Calculated properties

At the r²SCAN level, Ba on Al's site in YAG (Y3Al5O12) (space group Ia-3d) (on the 24d site with 4 O neighbours at a mean 1.77 Å) (remark: this charge state isn't settled) shows a distance from the Ba atom to its nearest neighbour, O (charge -1) of 2.30 Å and a displacement of the Ba atom from the lattice site (charge -1) of 0.02 Å.
At the DD-RSH-CAM level, Ba_{Si} in zircon-type HfO₄Si shows a distance from the Ba atom to its nearest neighbour, O (charge +3) of 2.34 Å, a displacement of the Ba atom from the lattice site (charge +3) of 0.91 Å, a distance from the Ba atom to its nearest neighbour, O (charge +1) of 2.29 Å, a displacement of the Ba atom from the lattice site (charge +1) of 0.80 Å, a distance from the Ba atom to its nearest neighbour, O (charge 0) of 2.27 Å and a displacement of the Ba atom from the lattice site (charge 0) of 0.84 Å.